Simulation summary

Compound & Symmetry & System & Method & Remark & Effective mass of electrons [mₑ] & experimental value \\
\hline
C11H24Cl6Al2Te2 & P-1 & - & r²SCAN+D3(BJ) & doubtful & 4.43 & - \\
cotunnite-type CdF2 & - & +2% isotropic strain within the (010) plane & BEEF-vdW & - & 0.36 & unstrained CdF2 (Fm-3m): electron mass = 0.4 m_e \\